DFT results

compound, symmetry, theory, result
MnCoPd2Ni2, P2/m, r2SCAN meta-GGA, density of states within about 0.2 eV of the Fermi energy 0.642 states/eV per atom; spin polarization around the Fermi energy -52.97 %; maximum spin magnetic moment on a single atom 3.731 μ_B
Hf4Fe3Pt, Pmmm, DFT (PBEsol), density of states within about 0.2 eV of the Fermi energy 0.639 states/eV per atom; spin polarization around the Fermi energy 49.27 %; maximum spin magnetic moment on a single atom 0.840 μ_B; magneto-crystalline anisotropy energy per atom (positive values indicate an easy axis) 0.021 meV per atom; magnetocrystalline anisotropy energy density (positive for an easy axis) 0.210 MJ/m³; orbital moment of the most magnetic element 0.021 μ_B